Simulation summary

According to PBE+rVV10L, the (11-20) face of SiGe (P3m1, No. 156) (7.9 Å thick hydrogen-passivated film) (remark: doubtful: it includes the strain energy of another functional's geometry) has an E_surf with the bulk solid and H2 molecules as reference states of 0.345 J m⁻².